DFT results

## TaSi3C4 in #8
DFT (r2SCAN) results
electronic density of states near the Fermi level (within about 0.2 eV): 0.278 states/eV per atom

## WNbS2Te2 in #187, -1.2% equibiaxial strain in (0001)
rev-vdW-DF2 results
electronic density of states near the Fermi level (within about 0.2 eV): 0.659 states/eV per atom
strain-induced change in total energy: 3.170 meV per atom
mean biaxial stress (tension positive): -2.084 GPa

## copper gallium oxide in #107
r²SCAN+D3(BJ) results
electronic density of states near the Fermi level (within about 0.2 eV): 0.473 states/eV per atom
⟨vF⟩: 3.548 10⁵ m/s

## CoAl in P-6m2
DFT-LDA results
electronic density of states near the Fermi level (within about 0.2 eV): 0.837 states/eV per atom
⟨vF⟩: 3.755 10⁵ m/s
degree of spin polarisation around EF: 4.39 %
maximum site-projected spin moment: 0.371 Bohr magnetons

## PtNbSe2Te2 in #10, P = 0.5 GPa
PBE+D3(BJ) results
electronic density of states near the Fermi level (within about 0.2 eV): 0.729 states/eV per atom

## AlFeBi2O6 in #123
DFT (r2SCAN) results
electronic density of states near the Fermi level (within about 0.2 eV): 0.119 states/eV per atom
degree of spin polarisation around EF: -28.57 %
maximum site-projected spin moment: 3.981 Bohr magnetons

## Cu4PtPdCo2 in #99
DFT (PBE) results
electronic density of states near the Fermi level (within about 0.2 eV): 0.729 states/eV per atom
degree of spin polarisation around EF: -51.46 %
maximum site-projected spin moment: 1.826 Bohr magnetons

## SbB3N4 in #44, in the unit cell of AlB3N4
optB88-vdW results
electronic density of states near the Fermi level (within about 0.2 eV): 0.361 states/eV per atom

## ZrAl3-type Pd3Mg
WC results
electronic density of states near the Fermi level (within about 0.2 eV): 0.901 states/eV per atom

## TiCrCN in #160, -2% equibiaxial strain in (0001)
optB88-vdW results
electronic density of states near the Fermi level (within about 0.2 eV): 0.732 states/eV per atom
⟨vF⟩: 2.191 10⁵ m/s
degree of spin polarisation around EF: 40.32 %

## SnMg7 in #187
LAK results
electronic density of states near the Fermi level (within about 0.2 eV): 0.435 states/eV per atom

## Nb2S3Se in #156, -1% equibiaxial strain in (0001)
DFT-LDA results
electronic density of states near the Fermi level (within about 0.2 eV): 0.873 states/eV per atom